Within PBEsol on r2SCAN geometries, a recoiling Sb atom in Sb2Te3 (tetradymite structure, bonded to 6 Te, 140-atom cell at 0 K, at r2SCAN+rVV10's lattice, kicked along [-1 0.13 0.87 0.07], 18° from pointing at a bonded neighbour, on a line that passes 0.9 Å from the Te atom 2.8 Å ahead, one trajectory after a recoil of 32.6 eV) (remark: not checked against measurements) is found to have a highest potential energy of any trajectory frame, referenced to the ideal crystal of 17.13 eV.
The band of the rock of GeH3 bonded to Ge (mixed with the rock of GeH3 bonded to Si; 2 modes per cell) at the reacting site after the step Ge2H6(g) → GeH3* + GeH3* (at the two atoms of one dimer (bare Si and bare Ge)) on otherwise hydrogen-saturated 2×1 silicon (001) surface (simulation cell of 2.4 nm²) was studied in r2SCAN+rVV10 (remark: the product may have lower forms), where its mean harmonic wavenumber weighted by IR intensity equals 456 cm⁻¹ and its ν̃_harm with H replaced by ²H equals 334 cm⁻¹.
Within PBE0-D3(BJ)//ωB97X-D3(BJ), gaseous Fe(CO)3(py)⁺ (quartet, cation of: tricarbonyl(pyridine)iron) (remark: a ground state's spin is unsure) is found to have a ΔE_elec (doublet − quartet) of 0.02 eV.
A native O interstitial in C-type O3Y2 (charge +2, C1 symmetry, local vibrational mode: the 2nd highest of 2, an asymmetric O-O-O stretch) was studied in r2SCAN, where its fraction of the mode's kinetic energy localized on the defect's O atom equals 0.44, its fractional contribution to the mode kinetic energy from the greater contributor of 2 oxygen atoms 1.47 Å from the defect's oxygen equals 0.23, its kinetic energy distribution (KED) fraction of the mode for O at 1.47 Å from the defect O (lower-share atom of 2) equals 0.19 and its displacement angle θ relative to ⟨110⟩ (defect O) equals 8 deg.
the aqueous half-reaction [TiF2(OH)2(H2O)2] + H⁺ + e⁻ ⇌ [TiF2(OH)(H2O)3] was studied in LC-ωPBE-D3(BJ)/SMD//B3LYP-D4 with no outer waters (remark: the same calculation in ωB97M-V/SMD missed its lab check; the method's mean absolute error on like measurements is 0.44 V), where its standard reduction potential vs. SHE equals -0.11 V.
A complex of a Ta dopant on a Hf site and the O vacancy in ordered Hf0.5Zr0.5O2 [Pc] (ordered alloy, ground-state structure in each charge state) was studied in HSE06 (remark: not checked against measurements), where its relaxation volume for q = +3, E_F at the VBM equals 0.1 Å^3, its V_rel (q = +3, E_F = CBM) equals 5.4 Å^3, its biaxial strain coefficient of the formation energy ((001) plane, tensile strain positive) in charge state +3, Fermi energy at the valence-band maximum equals -77 meV/% and its formation energy change per unit tensile strain under [100] uniaxial stress, q = +3, E_F at the valence band maximum equals -73 meV/%.
A Ga atom (bonded to 4 O; 3.38 Å from the defect) at interstitial H (charge +1; as a hydroxyl; nearest metals Ga at 2.5 Å, In at 2.6 Å, Ga at 2.7 Å, In at 2.9 Å and Ga at 2.9 Å) in amorphous In-Ga-Zn oxide (In:Ga:Zn = 2:3:1) was studied in r2SCAN (remark: not checked against measurements; a learned potential made the glass; without the cell's charged background, about 0.2 eV higher per unit of positive charge; with the core hole its sign may differ), where its initial-state ΔBE(Ga 1s) vs. the Ga mean in the defect-free film equals 0.01 eV and its Ga 1s binding energy shift without final-state effects, relative to the same atom in the absence of the defect equals -0.02 eV.
Within r2SCAN ΔSCF on r2SCAN+rVV10 geometries, an F atom (bonded to 3 In of the surface) of reacted MoF6 (split into F5MoO (with O from the slab, on In) and F (on In)) on surface-hydroxylated bixbyite-structured In2O3(111) bearing 3.4 bridge-bonded OH per nm² (surface concentration Γ = 0.56 nm⁻²) (remark: its lab check passed, but had no case like this; other products may be lower) is found to have a F 1s core ionization energy (relative to the vacuum level of the surface with no adsorbate, calibrated using one experimental peak) of 689.21 eV.